BiGaO3 (space group Cm), at 6 GPa
functional: PBEsol
V/N: 12.2 Å^3/atom